Computed values

| Compound | System | Functional | Remark | C_Q(¹⁷O) [MHz] | Asymmetry parameter η of the electric field gradient tensor |
|---|---|---|---|---|---|
| amorphous InGaZnO4 of low density (5.24 g/cm³) | O atom (bonded to 2 Ga and 2 Zn; 2.83 Å from the defect) at an O vacancy holding two H (charge 0; as two H on metals; the missing O was bonded to 2 Ga and 1 Zn; nearest metals Zn at 1.7 Å, Ga at 2.0 Å, Ga at 2.7 Å, Zn at 2.8 Å and Zn at 3.5 Å) | r2SCAN | such values missed their lab check; a learned potential made the glass; includes a lasting rearrangement of the glass | 2.45 | 0.46 |